Computed values

r2SCAN+rVV10 gives the reaction O-[C3H9Si]* + HfCl4 → O-HfCl3* + [C3H9Si]Cl at a full inhibitor layer of (dimethylamino)trimethylsilane (bound by SiMe3(NMe2) + H* → SiC3H9* + C2H7N; 3.1 per nm²) on hydroxylated (1̄11) surface of monoclinic HfO₂ with terminal and bridging OH coverages of 2.3 and 2.3 nm⁻², respectively (1.31 nm² of surface per supercell) (remark: not checked against measurements) a reaction energy including product desorption, relative to the separated reactants of -0.55 eV.

r2SCAN+rVV10 predicts that the reaction [C6H5O3P]H* + MoCl5 → [C6H5O3P]MoCl4* + HCl at a full inhibitor layer of phenylphosphonic acid (bound by PhPO3H2 → PC6H6O3* + ½ H2; 4.5 per nm²), less one molecule per cell, on pristine TiN(100) (1.78 nm² of surface per supercell) (remark: not checked against measurements) has a final-state energy with products adsorbed, relative to reactants at infinite separation of -0.01 eV and a reaction energy including product desorption, relative to the separated reactants of -0.19 eV.